Computed values

compound & system & theory & remark & isotropic ⁶⁹Ga hyperfine coupling a [MHz] & axial ⁶⁹Ga hyperfine coupling b (A∥ = a + 2b) [MHz] \\
\hline
hexagonal GaN & interstitial Be atom complexed with P substituting for N, charge +1, spin 1/2, about Cs symmetry, nucleus: Ga with 4 N at 1.93 to 2.02 Å, 3.74 Å from the atom with the most spin, mean of 2 alike & HSE06 & this charge is never the stable one; the isotropic part lacks core polarization & 59.7 & 2.38 \\